Simulation summary

DFT (r2SCAN) run on In5AlN6 [P31m] finished: reciprocal of the direction-averaged inverse hole effective mass = 0.245 m_0
DFT-PBE run on ordered TaAs0.5P0.5 [Imm2, No. 44], -3% biaxial strain in the (001) plane finished: mean atomic volume = 16.3 Å³ per atom